| Formula | Space group | System | Method | Result |
|---|---|---|---|---|
| Cu₉Ni₃Pt₄ | Amm2 | neutral platinum vacancy (VPt) (next to 10 Cu and 2 Ni), 32-atom supercell, elemental reference states | PET-OMat-S (machine-learned potential) | formation energy 1.7 eV |
| zinc blende Si₀.₅Ge₀.₅ | F-43m | ruthenium-on-silicon substitution (RuSi), substituted fraction x = 1/16 | r2SCAN | lattice constant a 5.542 Å; change in volume per atom -0.084 % |